With r2SCAN+rVV10, we obtain for the band of the bend of OH bonded to two Zn (mixed with the bend of OH bonded to Ga and In; the lower in wavenumber of 2 such; one mode per cell) at the reacting site before the step O-H* + O-AlMe2* → (O)2AlMe* + CH4 (earlier: AlMe3 monomer binds at O-H and loses Me as CH4) on a-InGaZnO₄ with 6.9 surface OH sites per nm² (1.2 nm² surface cell) (remark: such values missed their lab check in r2SCAN+rVV10; one small patch, and a learned potential made the glass; noisy force constants) a band position (harmonic approximation) of 784 1/cm and a harmonic band position after H → D exchange of 573 1/cm. With RPBE//r2SCAN+rVV10, we obtain for the ligand transfer F* + Sn(acac)2 → acac* + SnF(acac), which hands acac to a top Hf atom (originally bonded to 6 F) on (100) HfF₄ surface (1.52 nm² supercell) (remark: not checked against measurements) a relative energy of the most stable bound configuration found, referenced to the separated reactants of -0.52 eV and an energy change from the most tightly bound state found to the separated products of -0.14 eV. With r2SCAN+rVV10+SOC, we obtain for Al substitutional at the Se site of freestanding single-layer 1T-PtSe₂ (remark: such values missed their lab check) a (+/0) level relative to the valence band maximum of -0.04 eV, a (+/0) level's depth below the conduction band minimum of 1.44 eV, a CTL (+1/0) w.r.t. vacuum of -5.80 eV, a (0/-) level relative to the valence band maximum of 0.75 eV, a (0/-) level's depth below the conduction band minimum of 0.65 eV and a CTL (0/-1) w.r.t. vacuum of -5.00 eV. With r2SCAN on HSE06 geometries, we obtain for a manganese substitutional on zirconium in monoclinic ZrO₂ in P2₁/c (charge -1, spin 2, about C1 symmetry, nucleus: Zr with 7 O at 2.06 to 2.31 Å, 3.3 Å from the atom with the most spin) (remark: not checked against measurements) an e²qQ/h (⁹¹Zr) of -27.3 MHz. With r2SCAN meta-GGA, we obtain for an O vacancy near the interface of SiO2 on Si3N4 (model 2) (d = 3.2 Å from interface 1 into a-SiO₂, local coordination 2 × Si) (remark: one site in one model; one charge is only metastable; the same calculation in HSE06 missed its lab check) a +2/0 trap level above the valence band edge of amorphous Si₃N₄ of -0.54 eV and a +1/0 trap level above the valence band edge of amorphous Si₃N₄ of -1.18 eV. With r2SCAN ΔSCF, we obtain for the metal atom (of those within 4 Å) whose 1s level changes most at interstitial H (charge +1) in amorphous indium-zinc oxide (5:1 In:Zn) (remark: not checked against measurements; a learned potential made the glass; without the cell's charged background, about 0.2 eV higher per unit of positive charge; some sites include a lasting rearrangement of the glass) a Zn 2p binding energy minus its mean value in the defect-free film (averaged over 7 Zn sites) of 0.18 eV, a lowest Zn 2p binding energy shift among 7 Zn sites with respect to the Zn average in the defect-free film of -0.36 eV and a shift in Zn 2p core-electron binding energy (ΔCEBE) from the Zn average of the film without defects, maximum of 7 zinc sites of 0.57 eV. Calculations on Mg on Ga's site next to Zn on Ga's site in wurtzite GaN in P63mc (charge 0, spin 1, about Cs symmetry, nucleus: N with 3 Ga at 1.92 to 1.94 Å and 1 Zn at 2.01 Å, 3.22 Å from the atom with the most spin, mean of 2 alike) with HSE06 hybrid DFT (remark: probably depends on the cell's size) yield a nitrogen-14 hyperfine interaction tensor eigenvalue closest to zero of -0.48 MHz, a principal component of A(¹⁴N) with the second-largest magnitude of 0.89 MHz, a ¹⁴N HFC tensor principal value of greatest magnitude of 10.0 MHz and a core polarisation term of the ¹⁴N isotropic HFCC of -4.01 MHz. Calculations on the reaction WH2Cp2* + H* → WHCp2* + H2* on W(110) with r2SCAN+rVV10//rev-vdW-DF2 (remark: the same calculation in rev-vdW-DF2 missed its lab check; an adsorbate's ring lies on the surface, and has nearly left its metal; the barrier may be far too high, as the path may not begin at the reactant's lowest pose) yield an activation energy Ea (reference: reactants adsorbed separately) of 1.97 eV. With r2SCAN+rVV10 with HSE06 band edges, we obtain for a lanthanum substitutional on tungsten in 2H-WSe₂ (remark: the carriers may be the host's own; not converged with the cell's size; unreliable, as a larger cell changes the relaxation energy greatly; this method missed its lab check on levels) a Franck–Condon shift for electron capture at charge 0 of 0.11 eV. With r2SCAN+rVV10, we obtain for CF₂ on the Si(100)-(2×1):Br surface, one Br on every dimer atom (coverage 0.85 × 10¹⁴ cm⁻², molecular state) (remark: at best metastable, as a reacted form is lower in r2SCAN+rVV10) a shortest nonbonded distance from C of the adsorbed species to Br of the substrate surface of 3.22 Å and a largest Δr(C–F) upon adsorption of 0.001 Å. Calculations on substitutionally W-doped Zn₂SnO₄ (P₄₁₂₂) (6.25% of Zn sites, 1.5×10²¹ cm⁻³) (dopants: neutral and periodic, site neighbors: 6 O, lattice: undoped r2SCAN, site symmetry: 2, SOC: off) with TASK on r2SCAN geometries (remark: not checked against measurements) yield an energy of the lowest majority-spin VBM-derived level relative to the undoped VBM of -0.454 eV, a spectral weight of the lowest component of the split valence band maximum in the majority-spin channel of 10 %, a ΔE on doping, 2nd-lowest split VBM level (majority spin) of -0.092 eV, a share of the valence-band-edge spectral weight in its second-lowest split component (majority spin) of 42 %, a doping-induced shift of the third-lowest level of the split top of the valence band, majority-spin of 0.005 eV and a spectral weight of the third-lowest level into which the valence band edge splits, majority spin of 30 %. With ωB97M-V/SMD//B3LYP-D4, we obtain for the aqueous cleavage of the Si-N bond of Si(NH2)F2-N(SiH3)2 (a cluster model of silicon nitride) by H2F3⁻ (3 further explicit waters, etchant at 1 mol/L, associative path) (remark: this method missed its lab check; the change with temperature is unreliable; ωB97M-V's Si-N barriers are far below those from measured etch rates) a Gibbs free energy barrier at 80 °C (largest rise from the reactants or any preceding minimum) of 46.1 kJ/mol and a lg(k/s⁻¹) per bond from Eyring theory at 80 °C and c(etchant) = 1 mol/L of 6.0.